Computed values

## orthorhombic Ti₂DyNaO₆ (Pmn2₁, No. 31)
r²SCAN+U results
remark: 4f moments left out
magnetization M: 0.00 μB/atom

## hexagonal Ni₄GdB (P6/mmm, No. 191)
r²SCAN results
magnetization M: 1.17 μB/atom
measured: saturation moment per atom 1.07 μB

## rhombohedral ordered Ba₀.₂Sr₀.₈O (R3̄m, No. 166)
r²SCAN+U results
magnetization M: 0.00 μB/atom

## orthorhombic AlNi₃Sc₃ (Cmcm, No. 63)
r²SCAN results
magnetization M: 0.00 μB/atom

## Ca2AgGe2 (C2/m)
r²SCAN results
magnetization M: 0.00 μB/atom

## orthorhombic Sn₃Pd₂Ce (Pbcm, No. 57)
r²SCAN results
remark: the magnetic order is undecided
magnetization M: 0.00 μB/atom

## hexagonal HfK₂O₃ (P6₃/mcm, No. 193)
r²SCAN results
magnetization M: 0.00 μB/atom

## rhombohedral Hf₄N₃ (R3m, No. 160)
r²SCAN results
magnetization M: 0.10 μB/atom

## tetragonal ordered Cd₀.₅Zn₀.₅Te (I4̄2d, No. 122)
r²SCAN results
magnetization M: 0.00 μB/atom

## monoclinic PtNi₃Si₄ (P2₁/m, No. 11)
r²SCAN results
magnetization M: 0.00 μB/atom

## monoclinic Mn₂VO₇P (Cm, No. 8)
r²SCAN+U results
magnetization M: 0.91 μB/atom

## MnMgO₃ ilmenite
r²SCAN results
magnetization M: 0.00 μB/atom

## orthorhombic Fe₅Mn₂₄ (Fmm2, No. 42)
r²SCAN results
remark: the magnetic order is undecided
magnetization M: 0.00 μB/atom

## rhombohedral VTa₂C₂ (R3̄m, No. 166)
r²SCAN results
magnetization M: 0.00 μB/atom

## monoclinic GeMoO₄ (C2/m, No. 12)
r²SCAN0 results
magnetization M: 0.00 μB/atom

## hexagonal AuYS₂ (P6₃/mmc, No. 194)
HSE results
magnetization M: 0.00 μB/atom